DFT results

Zn₂Pt₉Hf [P4/mmm]; DFT-r2SCAN; distance between the nearest platinum and zinc atoms 2.72 Å; shortest Pt–Pt distance 2.76 Å; distance between the nearest hafnium and platinum atoms 2.79 Å
Zn₄MgY₅ [P4/mmm]; DFT-r2SCAN; volume-normalised absorption cross-section of a small spherical particle in water over 400–700 nm 18 μm²/μm³; volume-normalised absorption cross-section of a small spherical particle in water over 700–1350 nm 6.3 μm²/μm³
Au₉AgMg₂ [P4/mmm]; DFT-r2SCAN; interband ε2 at 3 eV 8.7; interband ε2 at 5 eV 4.2
Au₂MgSrGe [Imm2]; DFT-r2SCAN; distance between the nearest gold and germanium atoms 2.57 Å; distance between the nearest magnesium and gold atoms 2.74 Å; distance between the nearest strontium and gold atoms 3.29 Å